First-principles data

K2MnHgCl6 in P-1 was studied in r2SCAN+rVV10 (remark: not the ground state), where its largest local spin magnetic moment μ_spin equals 4.523 μ_B. The (110) surface of AgCu4Zn5 in P4/mmm (8.1 Å film) was studied in r2SCAN+D3(BJ)-ATM (remark: doubtful), where its N(E) within ~0.2 eV of E_F equals 0.258 states/eV per atom. Within WC, a neutral Se monovacancy (VSe) (next to 3 As) in a sheet of BiAsSe3 (45-atom cell) (remark: doubtful) is found to have a workfunction of 4.38 eV. IrRhZnSn in F-43m was studied in hybrid DFT (HSE06), where its theoretical VBM–CBM gap equals 0.00 eV. A (110) thin film of MgMnRhPt (about 9 Å thick, with Cd for the outermost Mg) was studied in WC, where its magnetic moment per atom equals 1.09 Bohr magnetons per atom. The (001) surface of Cd2CuP2O8 in P-1 (19.5 Å film) was studied in hybrid DFT (HSE06), where its surface energy γ equals 0.34 J m⁻². Within DFT (r2SCAN), a neutral Si vacancy (site 4 of 4) in SnSi7Ge8 in Amm2 (32-atom cell, from the pure elements) is found to have a defect formation energy of 2.58 eV. Within DFT (PBEsol), Cd2HgSSe2 in P3m1 is found to have an elastic stiffness constant C44 of 13.26 GPa, a polycrystalline Poisson's ratio ν (Hill average) of 0.371, a longitudinal wave speed c_L in a polycrystal of 3.455 km s⁻¹, an aggregate shear-wave velocity V_S of 1.563 km s⁻¹ and an elastic Debye temperature θ_D of 174.5 K.